DFT results

- hexagonal Eu9MgB20O41S2 in P6_3/m, no. 176: r2SCAN+D3 magnetization M 0.8 μ_B/atom
- O'3-NaNiO2 in C2/m: MS2 magnetization M 0.2 μ_B/atom
- stannite-type Cu2CoSnS4: r2SCANh (remark: in its own antiferromagnetic order) magnetization M 0.0 μ_B/atom
- rocksalt EuTe in Fm-3m, no. 225: rVV10 magnetization M 3.5 μ_B/atom
- orthorhombic ErFeO3 (erbium iron oxide) in Pnma, no. 62: r2SCAN+U (remark: in its own antiferromagnetic order; 4f moments left out) magnetization M 0.0 μ_B/atom
- orthorhombic Pb2(VO)3(SeO3)5 in Pnma, no. 62: DFT-r2SCAN (remark: in its own antiferromagnetic order) magnetization M 0.0 μ_B/atom
- cubic RbCoF3 (rubidium cobalt fluoride) in Pm-3m, no. 221: DFT-HSE06 (remark: in its own antiferromagnetic order) magnetization M 0.0 μ_B/atom
- β-MnS in F-43m, no. 216: PBE+D3 (remark: D3 may have made this false; in its own antiferromagnetic order) magnetization M 0.0 μ_B/atom
- Pd: PBE0 magnetization M 0.5 μ_B/atom
- monoclinic Li3NiCoMnO6 in C2, no. 5: optB88-vdW magnetization M 0.1 μ_B/atom
- L21 Ni2MnGa: RPBE magnetization M 1.1 μ_B/atom [experimental value: saturation moment per atom 1.04 μB (L21, spontaneous magnetisation at 4.2 or 5 K)]
- spinel ZnMn2O4: LAK (remark: in its own antiferromagnetic order) magnetization M 0.0 μ_B/atom
- monoclinic NiPS3 in C2/m, no. 12: r2SCANh (remark: in its own antiferromagnetic order) magnetization M 0.0 μ_B/atom
- tetragonal TmNi2B2C in I4/mmm, no. 139: DFT (LDA) (remark: 4f moments left out) magnetization M 0.0 μ_B/atom
- tetragonal Sr2CuO2Br2 in I4/mmm, no. 139: r2SCAN+D4 (remark: in its own antiferromagnetic order) magnetization M 0.0 μ_B/atom
- natalyite (NaVSi2O6): PBE0 (remark: in its own antiferromagnetic order) magnetization M 0.0 μ_B/atom